DFT results

MoO2I2/Mo(111) by detailed balance with unit sticking on r2SCAN+rVV10//rev-vdW-DF2 (remark: the same calculation in rev-vdW-DF2 missed its lab check on binding energies; a bond is so stretched that an adsorbate may be little more than its pieces; some starts fell apart, so it may be short-lived) → log10(kd/s⁻¹) for desorption at 200 °C -66.3, log10(kd/s⁻¹) for desorption at 300 °C -51.6, log10(kd/s⁻¹) for desorption at 400 °C -41.2
CH3C(CH2)CH3/Ru(10-15) by detailed balance with unit sticking on r2SCAN+rVV10//rev-vdW-DF2 (remark: the same calculation in rev-vdW-DF2 missed its lab check on binding energies) → log10(kd/s⁻¹) for desorption at 200 °C -5.1, log10(kd/s⁻¹) for desorption at 300 °C -1.2, log10(kd/s⁻¹) for desorption at 400 °C 1.4
CH3C(CH2)OH on Si-terminated CoSi2(111) by detailed balance with unit sticking on optB88-vdW//rev-vdW-DF2 (remark: the same calculation in rev-vdW-DF2 missed its lab check on binding energies) → log10(kd/s⁻¹) for desorption at 200 °C 8.5, log10(kd/s⁻¹) for desorption at 300 °C 9.8, log10(kd/s⁻¹) for desorption at 400 °C 10.8
cyclo[CH2CH2CH2CH2CHCH]/RuAl(100) adsorption system (Al-terminated surface) by detailed balance with unit sticking on r2SCAN+rVV10//rev-vdW-DF2 (remark: the same calculation in rev-vdW-DF2 missed its lab check on binding energies) → log10(kd/s⁻¹) for desorption at 200 °C 10.3, log10(kd/s⁻¹) for desorption at 300 °C 11.6, log10(kd/s⁻¹) for desorption at 400 °C 12.4